Calculated properties

- amorphous In-Zn mixed oxide with a molar In-to-Zn ratio of 1:3, O atom (bonded to 2 In and 2 Zn; to 3 In and 1 Zn without the defect; 2.17 Å from the defect) at an O vacancy with one H 3.4 Å away (charge -1; as H on metal; the missing O was bonded to 3 In and 1 Zn; the metals nearest to the vacant site are In at 1.7 Å, Zn at 2.0 Å, Zn at 2.2 Å, Zn at 2.7 Å and Zn at 3.0 Å): r2SCAN (remark: not checked against measurements; a learned potential made the glass; it may ionize in a larger cell; metals trap two of the electrons, and in HSE06 such forms are almost never as stable as charge +1; without the cell's charged background, about 0.2 eV higher per unit of positive charge; with the core hole its sign may differ) O 1s XPS binding energy shift (initial-state approximation) referenced to the mean of all O sites in the defect-free film 0.11 eV, initial-state O 1s core-level binding energy shift relative to the same atom in the defect-free structure 0.24 eV
- (2×1) phase of H-capped Si(001), reaction GeH3(g) + H* → GeH4(g) (abstraction by a radical) at a surface Ge atom next to Ge, simulation cell of area 2.36 nm²: r²SCAN+rVV10 (remark: not checked against measurements) ΔE_rxn (separated reactants → separated products) -0.53 eV, pre-desorption reaction energy E_rxn (vs. separated reactants) -0.74 eV, energy required to desorb the gaseous product 0.21 eV
- amorphous Ga-Zn mixed oxide with a molar Ga-to-Zn ratio of 1:1, Ga atom (bonded to 4 O; 2.89 Å from the defect) at an O vacancy (charge +2; the missing O was bonded to 2 Ga and 1 Zn; nearest metals Zn at 2.5 Å, Ga at 2.9 Å, Ga at 2.9 Å, Zn at 2.9 Å and Ga at 3.1 Å): r2SCAN (remark: not checked against measurements; a learned potential made the glass; includes a lasting rearrangement of the glass; without the cell's charged background, about 0.2 eV higher per unit of positive charge; with the core hole its sign may differ) Ga 1s XPS binding energy shift (initial-state approximation) referenced to the mean of all Ga sites in the defect-free film 0.20 eV, initial-state Ga 1s core-level binding energy shift relative to the same atom in the defect-free structure 0.06 eV
- manganese at a Σ3 (112)[1-10] symmetrical tilt grain boundary in face-centered cubic rhodium, on Rh sites, solute coverage 1.41 atoms/nm²: r²SCAN + Landauer transport (remark: this method missed its lab check on pure metals' clean boundaries; the solute hardly binds there; the solute's site lies off the boundary plane; what a magnetic solute adds depends strongly on the functional; may not be converged) increase in resistance-area product over the clean boundary 0.055 fΩ m², RA 0.422 fΩ m², average reflection probability R 49.4 %, Landauer conductance per unit area 1.170 ×10¹⁵ S/m²
- the reaction N2O* → NO* + N* on Ir(111) precovered with 7.8 CO per nm², 1.03 nm² cell: optB88-vdW//rev-vdW-DF2 (remark: not checked against measurements; the layer rearranges into a higher form than its reference, and a lower one may exist) reaction energy for separately adsorbed reactants and products -0.83 eV
- hydroxylated rutile SnO2(110), with 4.7 terminal OH and 4.7 bridging OH per nm², reaction O-ZnEt* + H2O → O-Zn(OH)* + C2H6 (co-reactant's ligand exchange; following O-H* + ZnEt2 → O-ZnEt* + C2H6; the grafted Zn is bonded to one O and one OH of the surface), 1.29 nm² cell: RPBE//r²SCAN+rVV10 (remark: not checked against measurements; other bonds change too; sensitive to the slab's thickness) ΔE_rxn from the separated reactants to the separated products -0.68 eV, pre-desorption reaction energy, from separated reactants to adsorbed products -0.55 eV, ΔE_des of the gaseous product -0.13 eV
- HfZrO4 [Pc], W on Hf's site next to a vacancy of Zr, polar orthorhombic phase, Hf and Zr in alternate (001) planes, charge -1, spin 1/2, about C1 symmetry, nucleus: Zr with 7 O at 2.04 to 2.31 Å, 3.22 Å from the atom with the most spin: HSE06 (remark: this charge is never the stable one; the isotropic part lacks core polarization) Zr-91 spin-dipolar hyperfine constant A_dip (A∥ = A_iso + 2A_dip) -0.15 MHz
- clean silicon (111) surface with its 2×2 adatom–rest-atom reconstruction, Cl atom (bonded to Hf, and to Si of the surface) of intact adsorbed HfCl4, surface concentration Γ = 0.65 nm⁻²: r²SCAN ΔSCF on r²SCAN+rVV10 geometries (remark: not checked against measurements; the real surface's full reconstruction is left out; partly dissociated, with a bond stretched by over 18%; at best metastable, as a reacted form is lower) Cl 2p3/2 XPS chemical shift referenced to the Cl atom bonded to Hf in the free HfCl4 molecule -1.97 eV, Cl 2p3/2 CLS in the initial-state approximation, relative to Cl bonded to Hf in isolated HfCl4 molecules 0.28 eV, electronic relaxation part of the chlorine 2p3/2 XPS shift, referenced to Cl attached to Hf in HfCl4 vapour -2.25 eV
- SiMe3Cl adsorbed on bare monoclinic ZrO2(001), coverage 0.93 per nm², reacted: split into SiC3H9 (on O) and Cl (on Zr), 1 Si-Cl bond opened: ωB97M-V//r²SCAN+rVV10 (remark: not checked against measurements; the surface is metastable, as it has a lower form; other products may be lower) reaction energy for chemisorption from the gas, with reaction at the surface (negative = exothermic) -3.17 eV
- non-crystalline In–Ga–Zn oxide with [In]:[Ga]:[Zn] = 1:3:6, O atom (bonded to 2 In and 2 Zn at 2.03 to 2.20 Å), quenched structure 5, no defects: r²SCAN with semicore states (remark: such values missed their lab check; a learned potential made the glass) C_Q (e²qQ/h) of ¹⁷O -3.11 MHz
- uncovered, distorted (100) face of TaN in its cubic phase, N atom (bonded to 2 C and W, and to Ta of the surface; one of 2 alike) of intact adsorbed W(NtBu)2(NMe2)2, surface concentration Γ = 0.65 nm⁻²: r²SCAN ΔSCF on r²SCAN+rVV10 geometries (remark: not checked against measurements; the thin slab distorts; the surface is metastable, as it has a lower form; the slab is probably too thin, so it may be 0.4 eV off; at best metastable, as a reacted form is lower; a bond of the surface opens) core-level N 1s binding-energy shift (relative to N bonded to 2 C and W in gaseous W(NtBu)2(NMe2)2, after adding the adsorbate-free surface's work function) -1.01 eV, initial-state part of the N 1s shift (relative to N bonded to 2 C and W in gaseous W(NtBu)2(NMe2)2, after adding the adsorbate-free surface's work function) 0.77 eV, final-state (screening) part of the N 1s shift (relative to N bonded to 2 C and W in gaseous W(NtBu)2(NMe2)2, after adding the adsorbate-free surface's work function) -1.78 eV
- amorphous In-Ga-Zn oxide (In:Ga:Zn = 1:2:1), O atom (bonded to 2 Ga and 1 Zn; to 1 In, 2 Ga and 1 Zn without the defect; 2.76 Å from the defect) at interstitial H (charge -1; as a hydroxyl; nearest metals Ga at 2.4 Å, Ga at 2.4 Å, In at 2.8 Å, Ga at 2.9 Å and Ga at 3.0 Å): r2SCAN (remark: not checked against measurements; a learned potential made the glass; it may ionize in a larger cell; metals trap two of the electrons, and in HSE06 such forms are almost never as stable as charge +1; includes a lasting rearrangement of the glass; without the cell's charged background, about 0.2 eV higher per unit of positive charge; with the core hole its sign may differ) O 1s XPS binding energy shift (initial-state approximation) referenced to the mean of all O sites in the defect-free film 0.16 eV, initial-state O 1s core-level binding energy shift relative to the same atom in the defect-free structure 0.02 eV
- pristine surface of amorphous Al2O3, Al atom (bonded to 3 C, and to O of the surface) of intact adsorbed AlMe3, surface concentration Γ = 0.90 nm⁻²: HSE06 ΔSCF on r²SCAN+rVV10 geometries (remark: its lab check passed, but had no case like this; one small patch, and a learned potential made the glass; its calibration, in a metal, may not carry over; at best metastable, as a reacted form is lower) Al 2p3/2 binding energy (referenced to the vacuum level of the adsorbate-free surface, calibrated to one measured line) 78.98 eV
- a Si vacancy near the interface of Hf0.5Zr0.5O2/SiO2 on Si(001), 1.7 Å into the Si from interface 1, the upper (001) face of Si against SiO2, at a site bonded to 4 Si, Fermi level at the VBM of Si, against Si: HSE06 (remark: one site in one model; includes a wider rearrangement of the stack; not checked against measurements) formation energy (q = 0) 2.99 eV, formation energy (q = -1) 4.33 eV
- surface reaction cyclo[CH2CH2CHCHCH](ads) → CpH(ads) + H(ads) on NiAl(100) with Al termination: harmonic transition-state theory on optB88-vdW//rev-vdW-DF2 (remark: the same calculation in rev-vdW-DF2 missed its lab check on barriers; the barrier may be too low, as DFT didn't follow the whole path) log10 kf(200 °C) in s⁻¹ 5.5, log10 kf(300 °C) in s⁻¹ 6.9, log10 kf(400 °C) in s⁻¹ 7.9, common logarithm of the rate constant of the back reaction in s⁻¹ per site, at 300 °C and unit coverages 1.8
- Si-Si bond cleavage in SiF3-SiH(SiH3)2 (a cluster model of silicon) by F⁻ in aqueous solution, 1 M etchant, 3 more waters treated explicitly, associative channel, distinct from the lowest-lying path found: PBE0-D3(BJ)/SMD//B3LYP-D4 (remark: this method missed its lab check; rough, as a constrained structure stands in for a saddle) effective activation Gibbs energy at 25 °C (maximum rise above the lowest preceding minimum, reactants included) 60.3 kJ/mol